Calculated properties

gas-phase dissociative electron attachment e⁻ + WCp(CO)2(NO) → W(CO)2(NO)⁻ + Cp by r2SCAN-D4//ωB97X-D3(BJ) (remark: not checked against measurements; a ground state's spin is unsure) -> thermochemical threshold energy at 0 K 3.52 eV